Computed values

Au3Ag8 [C2/m, no. 12] was studied in r2SCAN, where its nearest-neighbour bond length d(Ag–Au) equals 2.89 Å and its Ag–Ag nearest-neighbor distance equals 2.90 Å.
Within r2SCAN, W4V3Ta [Pmmm, no. 47] is found to have a nearest-neighbour bond length d(V–W) of 2.60 Å and a nearest-neighbour bond length d(Ta–W) of 2.71 Å.
Within r2SCAN, Pt3RhBa2As4 [P-4m2, no. 115] is found to have a nearest-neighbour bond length d(Pt–As) of 2.54 Å, a nearest-neighbour bond length d(Rh–As) of 2.57 Å and a nearest-neighbour bond length d(Ba–As) of 3.36 Å.
Within r2SCAN, MgPt2B [P6222] is found to have a nearest-neighbour bond length d(Pt–B) of 2.04 Å and a nearest-neighbour bond length d(Mg–B) of 2.90 Å.
AgS4 [C2/m, no. 12] was studied in r²SCAN+rVV10, where its S–S nearest-neighbor distance equals 2.00 Å and its nearest-neighbour bond length d(Ag–S) equals 2.51 Å.
Ni4Ti2ZrSb4 [I-42m, no. 121] was studied in r2SCAN, where its nearest-neighbour bond length d(Ni–Sb) equals 2.50 Å, its nearest-neighbour bond length d(Ti–Ni) equals 2.52 Å and its nearest-neighbour bond length d(Zr–Ni) equals 2.56 Å.
BiHf2P [P63/mmc, no. 194] was studied in r2SCAN, where its nearest-neighbour bond length d(Hf–P) equals 2.57 Å and its nearest-neighbour bond length d(Hf–Bi) equals 3.00 Å.
C5H5ClNO4Re [P21/c, no. 14] was studied in r²SCAN+rVV10, where its nearest-neighbour bond length d(N–H) equals 1.05 Å, its nearest-neighbour bond length d(H–C) equals 1.08 Å, its nearest-neighbour bond length d(N–C) equals 1.34 Å, its nearest-neighbour bond length d(H–O) equals 1.66 Å, its nearest-neighbour bond length d(C–Cl) equals 1.70 Å and its nearest-neighbour bond length d(Re–O) equals 1.72 Å.
Ni2Y2Ge [C2/c, no. 15] was studied in r2SCAN, where its Ni–Ni nearest-neighbor distance equals 2.46 Å, its nearest-neighbour bond length d(Ni–Ge) equals 2.50 Å and its nearest-neighbour bond length d(Y–Ni) equals 2.85 Å.
Within r2SCAN, Zn2Co4Fe2C [I4/mmm, no. 139] is found to have a nearest-neighbour bond length d(Fe–C) of 1.90 Å, a nearest-neighbour bond length d(Co–C) of 1.92 Å and a nearest-neighbour bond length d(Co–Zn) of 2.54 Å.
Within r²SCAN+rVV10, CeTlRb2Se4 [P2/m, no. 10] is found to have a nearest-neighbour bond length d(Tl–Se) of 2.91 Å, a nearest-neighbour bond length d(Ce–Se) of 2.93 Å and a nearest-neighbour bond length d(Rb–Se) of 3.39 Å.
Within r2SCAN, Li6Br5Cl [C2/m] is found to have a nearest-neighbour bond length d(Li–Cl) of 2.63 Å and a nearest-neighbour bond length d(Li–Br) of 2.69 Å.
Within r2SCAN, CaLaAu [I4mm] is found to have a nearest-neighbour bond length d(La–Au) of 3.16 Å and a nearest-neighbour bond length d(Ca–Au) of 3.17 Å.
Ag7In2Sn2 [C2/m] was studied in r2SCAN, where its Ag–Ag nearest-neighbor distance equals 2.81 Å, its nearest-neighbour bond length d(Ag–In) equals 2.82 Å and its nearest-neighbour bond length d(Ag–Sn) equals 2.89 Å.
RbCsAs [Pmma, no. 51] was studied in r²SCAN+rVV10, where its As–As nearest-neighbor distance equals 2.40 Å, its nearest-neighbour bond length d(Rb–As) equals 3.48 Å and its nearest-neighbour bond length d(Cs–As) equals 3.65 Å.
Within r2SCAN, Al2MgSr2 [Immm, no. 71] is found to have an Al–Al nearest-neighbor distance of 2.84 Å, a nearest-neighbour bond length d(Mg–Al) of 2.90 Å and a nearest-neighbour bond length d(Sr–Al) of 3.48 Å.
Within r²SCAN+rVV10, C5H5N5O5 [C2/c, no. 15] is found to have a nearest-neighbour bond length d(H–N) of 1.01 Å, a nearest-neighbour bond length d(C–H) of 1.08 Å, a nearest-neighbour bond length d(O–N) of 1.23 Å, a nearest-neighbour bond length d(C–N) of 1.32 Å and a C–C nearest-neighbor distance of 1.38 Å.
Sr2CaTi3O9 [P1] was studied in r2SCAN, where its nearest-neighbour bond length d(Ti–O) equals 1.87 Å, its nearest-neighbour bond length d(Ca–O) equals 2.42 Å and its nearest-neighbour bond length d(Sr–O) equals 2.50 Å.
C14H17BF2N4 [P-1, no. 2] was studied in r²SCAN+rVV10, where its nearest-neighbour bond length d(C–H) equals 1.08 Å, its N–N nearest-neighbor distance equals 1.31 Å, its nearest-neighbour bond length d(C–N) equals 1.35 Å and its nearest-neighbour bond length d(B–F) equals 1.38 Å.
Within r2SCAN, Sc2AlN [P63/mmc] is found to have a nearest-neighbour bond length d(Sc–N) of 2.22 Å and a nearest-neighbour bond length d(Sc–Al) of 3.03 Å.
Within r²SCAN+U, cobalt(II) oxide [R-3m, no. 166] is found to have a nearest-neighbour bond length d(Co–O) of 2.13 Å.
Within r²SCAN+rVV10, SrAg2Rb2I6 [C2/m, no. 12] is found to have a nearest-neighbour bond length d(Ag–I) of 2.72 Å, a nearest-neighbour bond length d(Sr–I) of 3.24 Å and a nearest-neighbour bond length d(Rb–I) of 3.60 Å.
Within r2SCAN, Pd4Pt4Sn [I4/mmm] is found to have a Pt–Pt nearest-neighbor distance of 2.78 Å and a nearest-neighbour bond length d(Pd–Sn) of 2.79 Å.
Within r²SCAN+rVV10, VBaTlS4 [P21/m, no. 11] is found to have a nearest-neighbour bond length d(V–S) of 2.13 Å, a nearest-neighbour bond length d(Ba–S) of 3.12 Å and a nearest-neighbour bond length d(Tl–S) of 3.22 Å.
Tl6ICl5 [C2/m, no. 12] was studied in r²SCAN+rVV10, where its nearest-neighbour bond length d(Tl–Cl) equals 3.06 Å and its nearest-neighbour bond length d(Tl–I) equals 3.39 Å.
Within r²SCAN+rVV10, CuCe2CsS4 [Cmcm, no. 63] is found to have a nearest-neighbour bond length d(Cu–S) of 2.33 Å, a nearest-neighbour bond length d(Ce–S) of 2.78 Å and a nearest-neighbour bond length d(Cs–S) of 3.41 Å.
Within r2SCAN, Hf2TaMn3 [P63/mmc] is found to have a Mn–Mn nearest-neighbor distance of 2.51 Å, a nearest-neighbour bond length d(Ta–Mn) of 2.66 Å and a nearest-neighbour bond length d(Hf–Mn) of 3.03 Å.
GaZr4Si [I422, no. 97] was studied in r2SCAN, where its nearest-neighbour bond length d(Ga–Si) equals 2.69 Å and its nearest-neighbour bond length d(Zr–Ga) equals 2.85 Å.
Within r2SCAN, In3MgSr [I-4m2, no. 119] is found to have an In–In nearest-neighbor distance of 2.81 Å, a nearest-neighbour bond length d(Mg–In) of 2.93 Å and a nearest-neighbour bond length d(Sr–In) of 3.61 Å.
Within r²SCAN+rVV10, YBa5Se6 [C2/m, no. 12] is found to have a nearest-neighbour bond length d(Y–Se) of 2.97 Å and a nearest-neighbour bond length d(Ba–Se) of 3.22 Å.
ordered PbHf0.2Ti0.8O3 [Cm, no. 8] was studied in r2SCAN, where its nearest-neighbour bond length d(Ti–O) equals 1.74 Å, its nearest-neighbour bond length d(Hf–O) equals 1.93 Å and its nearest-neighbour bond length d(Pb–O) equals 2.46 Å.
Within r²SCAN+rVV10, PtPd2Se6 [C2/m, no. 12] is found to have a nearest-neighbour bond length d(Pd–Se) of 2.50 Å and a nearest-neighbour bond length d(Pt–Se) of 2.50 Å.